Simulation summary

| formula | method | remark | result |
|---|---|---|---|
| gas-phase formation of WO(CH₃)F₃ and Al(CH₃)₂F from WOF₄ and Al(CH₃)₃ via ligand exchange | transition-state theory with Eckart tunneling on PBE0-D3(BJ)//ωB97X-D3(BJ) | not checked against measurements; overstated, as the saddle lies below the reactants | log10 of the high-pressure-limit rate constant (cm³ molecule⁻¹ s⁻¹) at 100 °C -10.6; log10 of the high-pressure-limit rate constant (cm³ molecule⁻¹ s⁻¹) at 200 °C -11.5; log10 of the high-pressure-limit rate constant (cm³ molecule⁻¹ s⁻¹) at 300 °C -12.1; log10 of the high-pressure-limit rate constant (cm³ molecule⁻¹ s⁻¹) at 400 °C -12.4 |
| the reaction SiH2N(CH3)2* → SiHN(CH3)2* + H* on Si-terminated tetragonal WSi2(112) | rev-vdW-DF2 | - | silicon-hydrogen distance in the activated complex (bond being broken) 2.06 Å; imaginary frequency of the transition state (magnitude, rigid slab) 234 cm⁻¹; net Bader charge on the adsorbate in the activated complex -0.69 e; ZPVE correction to the forward barrier height -0.09 eV |